{"compound": "tetragonal YScGa6", "space_group": "P4/mmm", "method": "r2SCAN meta-GGA", "unscreened intraband plasma energy [eV]": 6.73, "energy of the lowest-lying plasmon [eV]": 14.39, "LSPR quality factor −ε′/ε″ (λ = 633 nm)": 0.33, "αs (opaque sample) [%]": 29, "visible transmittance T_vis at a film thickness of 10 nm [%]": 11, "width of the photon-energy range with hyperbolic dispersion [eV]": 0.00}
{"compound": "hexagonal Y6IrGe2", "space_group": "P-62m", "method": "r2SCAN meta-GGA", "total magnetic moment per atom [μB/atom]": 0.17}
{"compound": "orthorhombic MgScO(BO3)", "space_group": "Pnma", "method": "r2SCAN + SOC", "spin splitting of the valence band [meV]": 0.00, "spin-splitting parameter α of the valence band [eV Å]": 0.00, "spin-orbit-induced spin splitting in the conduction band [meV]": 0.00, "CB spin-splitting coefficient α [eV Å]": 0.00}
{"compound": "cubic MgZrPtAu", "space_group": "F-43m", "method": "r2SCAN meta-GGA", "color coordinate L*": 72, "a*": 3, "color parameter b*": 5, "CIELAB chroma C*": 6}